Calculated properties

At the r2SCAN level, an In atom (neighbours O at 2.08, 2.12, 2.23, 2.33 and 2.35 Å; nearest metal Ga at 2.83 Å; 3.31 Å from the defect) with the most spin in its sphere at an O vacancy holding one H (charge 0; as H on metal; the missing O was bonded to 1 In, 2 Ga and 1 Zn; nearest metals Ga at 1.8 Å, Zn at 2.1 Å, In at 2.3 Å, Ga at 2.4 Å and In at 3.3 Å) in amorphous form of InGaZnO4 (remark: a learned potential made the glass; it may ionize in a larger cell; this form is never the stable one in HSE06) shows a net s spin on the atom (in its PAW sphere) of 0.103 electrons, a net p spin on the atom (in its PAW sphere) of 0.051 electrons and a net d spin on the atom (in its PAW sphere) of 0.007 electrons.
According to r2SCAN, an O atom (neighbours Ga at 1.82 Å (which has 3 O), Zn at 1.87 Å (4 O), Zn at 1.95 Å (4 O); 3.23 Å from the defect) at an O vacancy with one H 3.4 Å away (charge 0; as H on metal; the missing O was bonded to 1 Ga and 3 Zn; the metals nearest to the vacant site are Zn at 1.8 Å, Ga at 1.8 Å, Zn at 2.9 Å, Zn at 3.4 Å and Zn at 3.4 Å) in a-InGaZnO (In:Ga:Zn = 1:1:2) (remark: a learned potential made the glass; this form is never the stable one in HSE06) has a net s spin on the atom (in its PAW sphere) of 0.006 electrons and a net p spin on the atom (in its PAW sphere) of 0.091 electrons.
According to HSE06 on r2SCAN geometries, a Zn atom (neighbours O at 1.93, 1.96 and 2.00 Å; nearest metal Zn at 2.86 Å; 1.95 Å from the defect) at an O vacancy with one H 3.9 Å away (charge 0; as H on metal; the missing O was bonded to 1 In and 3 Zn; the metals nearest to the vacant site are In at 1.9 Å, Zn at 1.9 Å, In at 2.4 Å, In at 2.6 Å and Zn at 3.2 Å) in amorphous indium zinc oxide with an atomic In:Zn ratio of 1:2 (remark: a learned potential made the glass; it may ionize in a larger cell; this form is never the stable one in HSE06) has a net s spin on the atom (in its PAW sphere) of 0.047 electrons, a net p spin on the atom (in its PAW sphere) of 0.042 electrons and a net d spin on the atom (in its PAW sphere) of 0.002 electrons.
According to HSE06 on r2SCAN geometries, a Zn atom (neighbours O at 1.98, 1.99 and 2.04 Å; H at 1.72 Å; nearest metal Zn at 2.95 Å; 1.72 Å from the defect) at an O vacancy holding one H (charge 0; as H on metal; the missing O was bonded to 1 In, 1 Ga and 2 Zn; nearest metals Ga at 1.6 Å, In at 2.0 Å, Zn at 2.6 Å, Zn at 2.7 Å and Zn at 2.7 Å) in a-InGaZnO (In:Ga:Zn = 5:1:6) (remark: a learned potential made the glass; it may ionize in a larger cell; this form is never the stable one in HSE06) has a net s spin on the atom (in its PAW sphere) of 0.007 electrons, a net p spin on the atom (in its PAW sphere) of 0.010 electrons and a net d spin on the atom (in its PAW sphere) of 0.003 electrons.